Simulation summary

Be2HgCdS4 (P3m1)
functional: PET-OMat-S (machine-learned potential)
elastic constant C44: 25.33 GPa

PtRuTiSi2 (I-4m2)
functional: PET-OMat-S (machine-learned potential)
elastic constant C44: 41.54 GPa
Poisson's ratio (Hill average): 0.343
longitudinal speed of sound in a polycrystal: 5.554 km/s
transverse speed of sound in a polycrystal: 2.716 km/s
elastic Debye temperature: 365.4 K

ZnGeN2 (R3m)
functional: SevenNet-0+D3(BJ) (machine-learned potential)
elastic constant C44: 57.73 GPa

ordered Na1.5Li1.5Sb (P3m1)
functional: PET-MAD-S 1.6 (machine-learned potential)
elastic constant C44: 7.56 GPa

Al2Co5Pt (R-3m)
functional: PET-OMat-S (machine-learned potential)
elastic constant C44: 46.32 GPa
Poisson's ratio (Hill average): 0.400
longitudinal speed of sound in a polycrystal: 5.071 km/s
transverse speed of sound in a polycrystal: 2.070 km/s
elastic Debye temperature: 303.8 K

Pb3Si (P3m1)
functional: PET-MAD-S 1.6 (machine-learned potential)
elastic constant C44: 11.88 GPa

ordered Cd0.8Mg0.2Se (I-4m2)
functional: PET-MAD-S 1.6 (machine-learned potential)
elastic constant C44: 23.31 GPa
Poisson's ratio (Hill average): 0.349
longitudinal speed of sound in a polycrystal: 3.692 km/s
transverse speed of sound in a polycrystal: 1.780 km/s
elastic Debye temperature: 195.5 K

HfNbN2 (P-6m2)
functional: PET-OMat-S (machine-learned potential)
elastic constant C44: 122.0 GPa
Poisson's ratio (Hill average): 0.279
longitudinal speed of sound in a polycrystal: 6.647 km/s
transverse speed of sound in a polycrystal: 3.683 km/s
elastic Debye temperature: 545.0 K

MoWTaP3 (P3m1)
functional: PET-OMAD-S (machine-learned potential)
elastic constant C44: 184.0 GPa
Poisson's ratio (Hill average): 0.274
longitudinal speed of sound in a polycrystal: 5.956 km/s
transverse speed of sound in a polycrystal: 3.324 km/s
elastic Debye temperature: 451.3 K

Sr2KAsI2 (P-6m2)
functional: PET-MAD-S 1.6 (machine-learned potential)
elastic constant C44: 13.44 GPa
Poisson's ratio (Hill average): 0.287
longitudinal speed of sound in a polycrystal: 3.099 km/s
transverse speed of sound in a polycrystal: 1.694 km/s
elastic Debye temperature: 167.2 K

FeCo3Si4 (R3)
functional: MACE-MPA-0 (machine-learned potential)
elastic constant C44: 136.9 GPa
Poisson's ratio (Hill average): 0.261
longitudinal speed of sound in a polycrystal: 7.908 km/s
transverse speed of sound in a polycrystal: 4.499 km/s
elastic Debye temperature: 676.1 K

SnTiN2 (R-3m)
functional: PET-OMAD-S (machine-learned potential)
elastic constant C44: 41.01 GPa

MoBaO2S (P4/mmm)
functional: MACE-MPA-0 (machine-learned potential)
elastic constant C44: 29.87 GPa
Poisson's ratio (Hill average): 0.275
longitudinal speed of sound in a polycrystal: 5.269 km/s
transverse speed of sound in a polycrystal: 2.935 km/s
elastic Debye temperature: 371.6 K

Pb6ZnTe7 (R-3m)
functional: GFN1-xTB (tight binding)
elastic constant C44: 39.90 GPa

ordered Ta0.5Nb0.5Co3 (P4/mmm)
functional: MACE-MPA-0 (machine-learned potential)
elastic constant C44: 147.9 GPa

ZnHgSSe (R3m)
functional: Stillinger-Weber (force field)
elastic constant C44: 25.21 GPa
Poisson's ratio (Hill average): 0.334
longitudinal speed of sound in a polycrystal: 3.942 km/s
transverse speed of sound in a polycrystal: 1.967 km/s
elastic Debye temperature: 228.5 K